Computed values

According to r2SCAN+rVV10, one Al atom on free-standing monolayer h-BN with a 21.8° tilt boundary of pentagons and heptagons, with N-N bonds (remark: not checked against measurements; the highest hop lies on one face, not in the crossing) has an E_b for penetration through the sheet, from the most stable site of 2.61 eV. At the r2SCAN+rVV10 level, one Mo atom on free-standing monolayer 1H-MoSe2 with one Mo vacancy (remark: not checked against measurements; leaving the opening costs more) shows an E_b for penetration through the sheet, from the most stable site of 7.68 eV. At the RPBE on r2SCAN+rVV10 geometries level, one Ti atom on free-standing monolayer 1H-MoSe2 with O in place of one Se of the upper face (remark: not checked against measurements; assumes that the spin changes freely) shows an E_b for penetration through the sheet, from the most stable site of 1.61 eV. According to HSE06+rVV10 on r2SCAN+rVV10 geometries, one calcium atom on free-standing monolayer 1H-WSe₂ with one tungsten vacancy (remark: not checked against measurements; assumes that the spin changes freely; leaving the opening costs more) has an E_b for penetration through the sheet, from the most stable site of 2.48 eV. According to rev-vdW-DF2 on r2SCAN+rVV10 geometries, one Rh atom on defect-free freestanding single-layer 1T-PtS₂ (remark: not checked against measurements; may not be converged) has an E_b for penetration through the sheet, from the most stable site of 2.30 eV. At the r2SCAN+rVV10 level, one Sr atom on free-standing monolayer 1T-SnS2 with one S vacancy in the upper face (remark: not checked against measurements; the highest hop lies on one face, not in the crossing) shows an E_b for penetration through the sheet, from the most stable site of 1.96 eV. At the RPBE on r2SCAN+rVV10 geometries level, one tin atom on free-standing monolayer 1H-WSe₂ with one tungsten vacancy (remark: not checked against measurements; assumes that the spin changes freely; leaving the opening costs more) shows an E_b for penetration through the sheet, from the most stable site of 1.88 eV. At the RPBE on r2SCAN+rVV10 geometries level, h-BN monolayer, free-standing, with a 21.8° tilt grain boundary of 5- and 7-membered rings with like-atom N-N bonds, and one Ta atom (remark: not checked against measurements) shows an E_b for penetration through the sheet, from the most stable site of 5.37 eV. According to rev-vdW-DF2 on r2SCAN+rVV10 geometries, a lone molybdenum (Mo) atom on free-standing pristine monolayer 1H-WSe₂, lattice stretched 4% in both in-plane directions (remark: not checked against measurements; may not be converged; assumes that the spin changes freely) has an E_b for penetration through the sheet, from the most stable site of 2.70 eV.